the fragmentation of adsorbed Al(C2H5)F2 into AlF2 and C2H5 adspecies on Al-terminated RuAl(100) was studied in rev-vdW-DF2 (remark: this method missed its lab check), where its reaction barrier measured from the adsorbed reactant equals 1.33 eV and its transition-state level on the energy profile, with the gas-phase reactant as zero equals -1.17 eV.

single Rh atom on free-standing ML 1T-PtSe2 with a top-bottom Se vacancy pair at the shortest possible separation was studied in rev-vdW-DF2 on r2SCAN+rVV10 geometries (remark: the same calculation in r2SCAN+rVV10 missed its lab check; a lower state that displaces an atom of the sheet isn't counted), where its E_ads at the most favorable site, referenced to the isolated atom, positive for binding equals 5.07 eV and its most favourable site energy, adatom on the perfect sheet taken as zero equals -1.73 eV.

Within r²SCAN, a Ga atom (neighbours O at 1.81, 1.83, 1.86 and 1.89 Å; nearest metal Zn at 2.68 Å; 3.72 Å from the defect) at an O vacancy (charge +1; the missing O was bonded to 2 Ga and 1 Zn; nearest metals Ga at 1.8 Å, Zn at 2.0 Å, Ga at 2.6 Å, Ga at 3.0 Å and Zn at 3.5 Å) in amorphous InGaZnO4 quenched at 3 K/ps (remark: not checked against measurements; a learned potential made the glass; this method's Ga and In couplings were 30 to 70% too small in two measured radicals; the isotropic part lacks core polarization; this form is never the stable one in HSE06) is found to have an a_iso for ⁶⁹Ga of 65.8 MHz, a principal ⁶⁹Ga hyperfine coupling constant of smallest magnitude of 63.6 MHz, a ⁶⁹Ga hyperfine principal value (intermediate in magnitude) of 64.3 MHz and a largest-magnitude principal value of the ⁶⁹Ga hyperfine tensor of 69.4 MHz.

Within rev-vdW-DF2, interstitial Si in the Rh(111) subsurface (Si in its lowest-energy position at 2.15–4.3 Å depth, 1.8 atoms nm⁻²) (remark: this method missed its lab check on pure metals; metastable, as a structure with a displaced host atom lies lower) is found to have an absorption energy (Si taken from solid Si, negative if exothermic) of 1.67 eV and an energy relative to the Si adatom of 2.94 eV.

a single Ru adatom on one layer of pseudomorphic Ag on Mo(110) was studied in r2SCAN+rVV10 (remark: not checked against measurements; the clean slab's structure differs between functionals; the added element's arrangement is assumed), where its adatom migration barrier for hopping in the most favorable direction equals 0.296 eV and its barrier for replacement of a surface-layer atom by the adatom (exchange process) equals 0.846 eV.

Intact adsorbed butanal on am-HfO2 with a surface OH concentration of 6.7 per nm² (coverage = 0.84/nm2) was studied in r2SCAN on r2SCAN+rVV10 geometries (remark: one small patch, and a learned potential made the glass; a bond of the surface opens), where its adsorbate-induced vacuum level shift relative to the adsorbate-free surface equals -0.05 eV.

atomic fluorine on the cobalt (0001) surface with all fcc hollow sites occupied by hydrogen (adsorbate loading of 1.19 per nm²) was studied in vdW-DF2 (remark: at best metastable, as a reacted form is lower in r2SCAN+rVV10), where its shortest F_ads–Co_surf bond distance equals 2.14 Å.

Within GGA-PBEsol, the band of the O-H stretch of weakly hydrogen-bonded OH bonded to Si (4 modes per cell) at the reacting site before the step O-H* + MoOCl4 → O-MoOCl3* + HCl on α-cristobalite SiO2(101) with 4.9 single silanols per nm² (1.6 nm² cell) (remark: not checked against measurements) is found to have an I_IR per cell (E ⊥ surface) of 56 km/mol.

Within r2SCAN+rVV10, polar Pca2₁ HfO2 containing Al on 6.25% of cation sites together with compensating O-site vacancies on 1.56% of O sites ((001)-oriented film, ε = -1% (biaxial), one Hf30Al2O63 special quasirandom structure, monodomain, x1 along the long cell axis, x3 along P referenced to fluorite) (remark: not checked against measurements) is found to have a stiffness coefficient C11 of 385 GPa, a stiffness coefficient C22 of 413 GPa, a stiffness coefficient C33 of 427 GPa, a stiffness coefficient C23 of 146 GPa, a stiffness coefficient C13 of 114 GPa and a stiffness coefficient C12 of 165 GPa.

Within r2SCAN+rVV10, isolated Sn atom on substrate-free 1H-WS2 single layer with a same-side S vacancy pair on nearest-neighbour sites of the upper face (relaxed adsorption configuration, approached from below) is found to have a net Bader charge of Sn of 0.71 e, a Sn magnetic moment (Hirshfeld) of 0.63 μ_B, a total spin magnetic moment of 0 μ_B and a minimum Sn–S distance of 2.63 Å.

Within PBEsol on r2SCAN geometries, an extra Au atom in amorphous Ta50Si20N30 (relaxed from the largest voids, mean over sites) (remark: not checked against measurements; a learned potential made the glass; the glass settled further at some sites) is found to have a solution energy relative to bulk Au of 0.45 eV.

One CO2 molecule in OSG (SiCOH) with a Si-CH2-Si to Si-O-Si ratio of 1:3 (Si32C16O48H32 cell) (energetically preferred site in one glass model, centered 2.9 Å from the nearest atom of the unperturbed network, closest approach O–H at 2.66 Å, guest at rest) was studied in r2SCAN+rVV10 (remark: the glass is a bond-switching model), where its highest harmonic eigenfrequency of the guest with the glass immobilised equals 2410 cm⁻¹, its harmonic vibrational frequency of the guest's 2nd highest mode with the glass atoms frozen equals 1350 cm⁻¹, its rigid-host harmonic frequency ω of guest mode 3 (in descending order of frequency) equals 650 cm⁻¹, its 4th highest harmonic frequency of the guest (host atoms fixed) equals 630 cm⁻¹, its 5th highest harmonic frequency of the guest (host atoms fixed) equals 100 cm⁻¹ and its 6th highest harmonic frequency of the guest (host atoms fixed) equals 60 cm⁻¹.